Calculated properties

Crystal & Space group & Case & Method & Remark & Result \\
\hline
Ta$_{4}$CuGa & I422 & Ni on the Cu site (NiCu), 1/4 substitution & r²SCAN & - & DOS within ~0.4 eV of E$_{F}$ 0.691 states/eV per atom \\
La2Rh4CuSn3 & P-4m2 & neutral La vacancy, 30-atom cell & r2SCAN+SOC & - & DOS within ~0.4 eV of E$_{F}$ 0.534 states/eV per atom \\
Hf$_{3}$Zr$_{2}$CN$_{4}$ & R3m & neutral Zr vacancy (VZr) (site 1 of 2), supercell size: 30 atoms & r²SCAN & - & DOS within ~0.4 eV of E$_{F}$ 0.233 states/eV per atom \\
MgRh$_{4}$Zn$_{2}$Ge & P4/mmm & neutral Zn antisite on the Rh site (ZnRh), supercell size: 32 atoms & GGA-PBEsol & - & DOS within ~0.4 eV of E$_{F}$ 0.244 states/eV per atom \\
PtCu$_{6}$Zn & P$\bar{6}$m2 & - & AM05 & - & DOS within ~0.4 eV of E$_{F}$ 0.348 states/eV per atom \\
InGa$_{2}$B$_{2}$Sb$_{5}$ & Cm & neutral Cu in an interstitial position (Cu$_\text{i}$), supercell size: 30 atoms & N12 & - & DOS within ~0.4 eV of E$_{F}$ 0.208 states/eV per atom \\
Y2Pt4InGa3 & P-4m2 & neutral Pt vacancy (site 3 of 3), 30-atom cell & GGA-PBEsol & - & DOS within ~0.4 eV of E$_{F}$ 0.478 states/eV per atom \\
D022 NbPd3 & I4/mmm & - & vdW-DF & - & DOS within ~0.4 eV of E$_{F}$ 0.533 states/eV per atom \\
AuCuSn$_{2}$ & P3m1 & - & r²SCAN & - & DOS within ~0.4 eV of E$_{F}$ 0.329 states/eV per atom \\
Ga3AlN2As2 & Cm & neutral Al interstitial, 32-atom cell & GGA-PBEsol & - & DOS within ~0.4 eV of E$_{F}$ 0.150 states/eV per atom \\
AuInO$_{2}$ & R$\bar{3}$m & neutral In antisite on the Au site (InAu), supercell size: 28 atoms & vdW-DF-cx & - & DOS within ~0.4 eV of E$_{F}$ 0.066 states/eV per atom \\
Fe$_{3}$Ir$_{13}$ & Amm2 & - & GGA-PBEsol & - & DOS within ~0.4 eV of E$_{F}$ 1.047 states/eV per atom; spin polarisation near the Fermi level 2.27 %; max. atomic spin moment m$_{s}$ 2.168 μ_B \\
La$_{2}$Ir$_{3}$RhSi$_{4}$ & C222 & As on the Si site (AsSi) (next to 4 Ir and 1 Si), 1/12 substitution & r2SCAN+D3(BJ) & - & DOS within ~0.4 eV of E$_{F}$ 0.380 states/eV per atom \\
MgSc$_{7}$Rh$_{2}$Ag$_{6}$ & I4mm & - & LDA & - & DOS within ~0.4 eV of E$_{F}$ 0.805 states/eV per atom; enthalpy of mixing ΔH$_{mix}$ from the P4/mmm end members Sc$_{4}$RhAg$_{3}$ and Mg$_{4}$RhAg$_{3}$ 3.734 meV per atom \\
La$_{6}$Co$_{6}$Ni$_{6}$As$_{11}$P & C222 & - & HSE06 & - & DOS within ~0.4 eV of E$_{F}$ 0.359 states/eV per atom \\
YNiAl$_{2}$ & Cmcm & - & GGA-PBEsol & - & DOS within ~0.4 eV of E$_{F}$ 0.471 states/eV per atom; Hill-averaged shear modulus G$_{H}$ 59.81 GPa; VRH-averaged elastic modulus E 149.0 GPa; VRH Poisson's ratio 0.246; longitudinal wave velocity of the polycrystalline aggregate 6.066 km/s; speed of sound (shear waves, polycrystal) 3.522 km/s \\
Pt$_{2}$Ni$_{3}$Cu$_{5}$ & P$\bar{6}$m2 & Au on the Ni site (AuNi) (site 2 of 2), 16.7% Au-doped & HSE06 & - & DOS within ~0.4 eV of E$_{F}$ 0.287 states/eV per atom; max. atomic spin moment m$_{s}$ 1.248 μ_B \\
Pd$_{7}$Ge & Fm$\bar{3}$m & neutral Pd vacancy (VPd) (next to 12 Pd), supercell size: 32 atoms & vdW-DF2 & - & DOS within ~0.4 eV of E$_{F}$ 1.266 states/eV per atom \\
La$_{2}$PtGa & P2$_{1}$/m & neutral N in an interstitial position (N$_\text{i}$), supercell size: 32 atoms & r2SCAN+D3(BJ) & - & DOS within ~0.4 eV of E$_{F}$ 0.816 states/eV per atom \\
Ti4MoSi3 & Cmmm & neutral Ti-on-Mo antisite, 32-atom cell & GGA-PBEsol & - & DOS within ~0.4 eV of E$_{F}$ 0.799 states/eV per atom \\
Fe$_{5}$PtPd$_{4}$ & P4/mmm & - & LDA & - & DOS within ~0.4 eV of E$_{F}$ 0.854 states/eV per atom; spin polarisation near the Fermi level -45.94 %; max. atomic spin moment m$_{s}$ 2.790 μ_B \\
Si$_{8}$C$_{7}$Ge & Pmm2 & - & OFR2 & - & DOS within ~0.4 eV of E$_{F}$ 0.067 states/eV per atom \\
Ag9Ga2Sn & P4/mmm & neutral Ag vacancy (site 2 of 4), 24-atom cell & GGA-PBEsol & doubtful & DOS within ~0.4 eV of E$_{F}$ 0.346 states/eV per atom \\
Au$_{5}$SiSb & P4/mmm & neutral N in an interstitial position (N$_\text{i}$), supercell size: 28 atoms & HSE06 & - & DOS within ~0.4 eV of E$_{F}$ 0.241 states/eV per atom \\